Simulation summary

Calculations on a single Bi adatom at an A step (with a square microfacet) of Au(111) with r²SCAN+rVV10 yield a distance to the nearest Au atom (at the step's foot) of 2.84 Å, a Bader charge (at the step's foot) of 0.60 e and a magnitude of its Hirshfeld spin moment (at the step's foot) of 0.00 μB.